At the r²SCAN with a full core hole level, an O atom (neighbours Ga at 1.86 Å (which has 4 O), Ga at 1.87 Å (4 O), Ga at 2.05 Å (5 O), Zn at 2.17 Å (4 O)) in glassy InGaZnO4 (non-defective cell, melt-quench realization 7, spectrum broadened by 1 eV, photon energies calibrated using the experimental ZnO peak) (remark: not checked against measurements; a learned potential made the glass) shows a height of the only peak in the O K-edge absorption cross-section of 1.23 Mb.